| Crystal | Space group | Theory | Magnetic moment [Bohr magnetons per atom] |
|---|---|---|---|
| CoRh2Se4 | C2/m | DFT (r2SCAN) | 0.00 |
| Sc2ZnS | Cmcm | DFT (r2SCAN) | 0.00 |
| Ir3Ge | I4/mcm | DFT (r2SCAN) | 0.00 |
| TcCo4Sn6 | I-42m | DFT (r2SCAN) | 0.00 |